Compound & Space group & Theory & Cross-section at the first peak of the O K edge by the Bethe-Salpeter equation [Mb] \\
\hline
(ClO$_2$)SbF$_6$ & Cmm2, no. 35 & the Bethe-Salpeter equation for an X-ray absorption spectrum (on r²SCAN's bands) & 3.508 \\
H$_3$AsO$_3$ & R3, no. 146 & the Bethe-Salpeter equation for an X-ray absorption spectrum (on r²SCAN's bands) & 2.282 \\
hexagonal LiIO$_3$ & - & the Bethe-Salpeter equation for an X-ray absorption spectrum (on r²SCAN's bands) & 3.114 \\